When monoclinic ordered PtPd3As0.5P0.5 (Cm) is calculated with DFT-PBEsol, the electronic density of states near the Fermi level (within about 0.4 eV) is 0.497 states/eV per atom and the mixing energy relative to PtPd3P and PtPd3As in the C2/m structure is 4.737 meV/atom.
When V_{Ni}^0 (12-fold site) in hexagonal Ni2Ge (P-62m) (calculated in a cell of 27 atoms) is calculated with DFT-PBEsol, the electronic density of states near the Fermi level (within about 0.4 eV) is 0.504 states/eV per atom.
We ran r2SCAN+rVV10 on v_{Ga}^0 in cubic VFeCoGa (F-43m) (calculated in a cell of 32 atoms) (remark: doubtful) and found that its electronic density of states near the Fermi level (within about 0.4 eV) is 0.555 states/eV per atom, its spin polarisation in the vicinity of the Fermi level is 11.28 %, its net magnetic moment of the simulation cell (spin only) is 10.86 μ_B and its largest local magnetic moment (spin contribution) is 2.336 μ_B.
When monoclinic Sr2In2Bi2As (C2/m) is calculated with DFT-r2SCAN, the electronic density of states near the Fermi level (within about 0.4 eV) is 0.303 states/eV per atom.
We ran DFT-HSE06 on tetragonal Ti4NiPt (P4/mmm) and found that its electronic density of states near the Fermi level (within about 0.4 eV) is 0.515 states/eV per atom.
We ran DFT-HSE06 on Re_{Ta} in trigonal TaB2 (P-3m1) (sublattice concentration 1/18) and found that its electronic density of states near the Fermi level (within about 0.4 eV) is 0.291 states/eV per atom.
We ran r2SCAN+SOC on Lu_{Mo} in alpha-MoB2 (P6/mmm) (12.5% Lu substitution) and found that its electronic density of states near the Fermi level (within about 0.4 eV) is 0.422 states/eV per atom.
When In substituting for Al (next to 1 N) in Ga2Al3N3P2 (R3m) (1 in 12) is calculated with DFT-r2SCAN, the electronic density of states near the Fermi level (within about 0.4 eV) is 0.069 states/eV per atom.
We ran HSE12 on orthorhombic Ba2Mg2PbGe (Imma) and found that its electronic density of states near the Fermi level (within about 0.4 eV) is 0.073 states/eV per atom and its mixing energy relative to BaMgPb and BaMgGe in the P4/nmm structure is 16.07 meV/atom.
We ran r2SCAN+SOC on ScZrCu10 (Pmmm) and found that its electronic density of states near the Fermi level (within about 0.4 eV) is 0.618 states/eV per atom.
We ran rVV10 on As_{Se} in monoclinic Nb3WSeTe7 (Cm) (sublattice concentration 1/4) (remark: doubtful: the cells may differ in a second way, such as a distortion that only some of them made, so their differences needn't come from the stated change) and found that its electronic density of states near the Fermi level (within about 0.4 eV) is 0.690 states/eV per atom.
We ran DFT-HSE06 on cubic Y3Fe4Si4 (I-43m) and found that its electronic density of states near the Fermi level (within about 0.4 eV) is 0.553 states/eV per atom.
We ran DFT-HSE06 on a neutral Se-on-Te antisite (site 7 of 7) in WV3SeTe7 (R3m) (36-atom cell) (remark: doubtful: the cells may be in different spin or electronic states, so their differences needn't come from the stated change) and found that its electronic density of states near the Fermi level (within about 0.4 eV) is 0.151 states/eV per atom, its spin polarisation in the vicinity of the Fermi level is 5.77 %, its net magnetic moment of the simulation cell (spin only) is 9.334 μ_B and its largest local magnetic moment (spin contribution) is 1.563 μ_B.
We ran DFT-HSE06 on a neutral Mg-on-Ir antisite in Mg3La3Ir2Au (P31m) (27-atom cell) and found that its electronic density of states near the Fermi level (within about 0.4 eV) is 0.584 states/eV per atom.
When Ag_{Ru} (next to 6 Sc and 2 Sn) in trigonal Sc2Ru3Sn (P-3m1) (sublattice concentration 1/18) is calculated with HISS, the electronic density of states near the Fermi level (within about 0.4 eV) is 0.338 states/eV per atom.
When Zr_{Lu} in trigonal LuCuIn (P31m) (sublattice concentration 1/9) is calculated with DFT-PBEsol, the electronic density of states near the Fermi level (within about 0.4 eV) is 0.406 states/eV per atom.
We ran DFT-PBEsol on Ga_{Si} in tetragonal TbFe2Si2 (I4/mmm) (sublattice concentration 1/10) (remark: not the ground state) and found that its electronic density of states near the Fermi level (within about 0.4 eV) is 1.828 states/eV per atom, its spin polarisation in the vicinity of the Fermi level is -62.33 %, its net magnetic moment of the simulation cell (spin only) is 33.21 μ_B and its largest local magnetic moment (spin contribution) is 5.961 μ_B.
When Ga_{Al} (next to 6 Al, 2 Cu and 6 Ni) in orthorhombic CoNi3Cu2Al6 (Amm2) (sublattice concentration 1/12) is calculated with SOGGA, the electronic density of states near the Fermi level (within about 0.4 eV) is 0.393 states/eV per atom.
When Ta_{Sc} in trigonal ScPdSi (P31m) (sublattice concentration 1/9) is calculated with DFT-HSE06, the electronic density of states near the Fermi level (within about 0.4 eV) is 0.375 states/eV per atom.
When Ta_{Nb} in hexagonal NbMoRuC (P-6m2) (sublattice concentration 1/8) is calculated with DFT-PBEsol, the electronic density of states near the Fermi level (within about 0.4 eV) is 0.605 states/eV per atom.
We ran DFT-PBEsol on Sn_{Sb} in hexagonal ordered ScAs0.5Sb0.5 (P63/mmc) (sublattice concentration 1/8) and found that its electronic density of states near the Fermi level (within about 0.4 eV) is 0.362 states/eV per atom.
We ran MVS on trigonal Hf2TiS2Se4 (P-3m1) (remark: doubtful: the average over energy may be far from the value at the Fermi level itself, and can even change the other way) and found that its electronic density of states near the Fermi level (within about 0.4 eV) is 0.171 states/eV per atom.
When Sn5SiGe8 (Cm) is calculated with DFT-r2SCAN, the electronic density of states near the Fermi level (within about 0.4 eV) is 0.041 states/eV per atom and the mixing energy relative to Sn3Ge4 and Si3Ge4 in the C2/m structure is 15.74 meV/atom.
When Li_{Pd} in tetragonal Co2PtPd (P4/mmm) (12.5% Li substitution) is calculated with DFT-r2SCAN, the electronic density of states near the Fermi level (within about 0.4 eV) is 0.854 states/eV per atom, the spin polarisation in the vicinity of the Fermi level is -66.45 %, the net magnetic moment of the simulation cell (spin only) is 37.37 μ_B and the largest local magnetic moment (spin contribution) is 2.123 μ_B.
When Sb substituting for Au in Pd2AuSe3 (P-3m1) (1 in 6) is calculated with DFT-PBEsol, the electronic density of states near the Fermi level (within about 0.4 eV) is 0.289 states/eV per atom.
We ran r2SCAN+rVV10 on tetragonal Sc4AuGa3 (P4/mmm) and found that its electronic density of states near the Fermi level (within about 0.4 eV) is 0.598 states/eV per atom.
We ran DFT-HSE06 on V_{Mg}^0 in monoclinic MgAu3Cu (C2/c) (calculated in a cell of 30 atoms) and found that its electronic density of states near the Fermi level (within about 0.4 eV) is 0.252 states/eV per atom.
When tetragonal YCu2Sb2S2O4 (I4/mmm) is calculated with DFT (LDA), the electronic density of states near the Fermi level (within about 0.4 eV) is 0.295 states/eV per atom.
When tetragonal Cs4CaF5 (I4/m) is calculated with DFT-r2SCAN, the electronic density of states near the Fermi level (within about 0.4 eV) is 0.151 states/eV per atom.
When tetragonal Hf2AgCu (P4mm) is calculated with HSE03, the electronic density of states near the Fermi level (within about 0.4 eV) is 0.443 states/eV per atom.
We ran DFT-r2SCAN on Ta_{Zr} (site 3 of 3) in monoclinic HfZr5P6 (C2/m) (sublattice concentration 1/15) and found that its electronic density of states near the Fermi level (within about 0.4 eV) is 0.496 states/eV per atom.
We ran HSE03 on Ta2MoCo8Ni (P3m1) (remark: doubtful: the cells may be in different spin or electronic states, so their differences needn't come from the stated change) and found that its electronic density of states near the Fermi level (within about 0.4 eV) is 0.574 states/eV per atom and its spin polarisation in the vicinity of the Fermi level is -5.81 %.